Simulation summary

At the DFT-PBE level, Al1 As1 B1 N1 in P3m1 shows an enthalpy of formation of -0.5 eV/atom.
At the DFT-PBE level, As1 Nb1 P1 V1 in Imm2 shows an enthalpy of formation of -0.7 eV/atom.
At the DFT-r2SCAN level, Ge2 S1 Se1 Sn2 Te2 in P4mm (superlattice, 1/1 stacking) (remark: doubtful: it includes the strain energy of another functional's geometry) shows an enthalpy of formation of -0.2 eV/atom.
At the MACE-MPA-0 (machine-learned potential) level, Al1 As2 P2 Sb3 in Pmm2 (superlattice, 1/1 stacking) shows an enthalpy of formation of 0.0 eV/atom.
According to DFT (LDA), ScVGe2 in Pmn21 (remark: doubtful: it includes the strain energy of another functional's geometry) has an enthalpy of formation of -0.5 eV/atom.
According to DFT-PBEsol, Li1 Na1 Se1 Te1 in P3m1 (superlattice, 4/4 stacking) has an enthalpy of formation of -0.7 eV/atom.
At the PET-MAD-S 1.6 (machine-learned potential) level, TaNbC₂ (tantalum niobium carbide) in P6̄m2 shows an enthalpy of formation of -0.3 eV/atom.
According to r2SCAN+rVV10, Au3CuSb4 in P2/m (remark: doubtful: it includes the strain energy of another functional's geometry) has an enthalpy of formation of 0.0 eV/atom.